{"formula": "(101)-oriented Co2 N1 surface", "sg": "P4/mmm", "xc": "r2SCAN", "electron work function [eV]": 5.32}
{"formula": "Cu2 Se2 Sr1", "sg": "Pnma", "case": "elements: metals", "xc": "r2SCAN", "remark": "another defect is cheaper", "minimum site-exchange energy of two unlike atoms [eV]": 3.10}
{"formula": "Mo1 O4 Tm1", "sg": "C2/c", "xc": "r2SCAN", "shear modulus of elasticity [GPa]": 78, "Young's modulus (Y) [GPa]": 205}
{"formula": "Cs16Ag8LuSc7Br48", "sg": "Fm-3m", "xc": "HSEsol", "mass per unit volume [g cm⁻³]": 4.67, "ΔE vs. competing phases [meV per atom]": 4}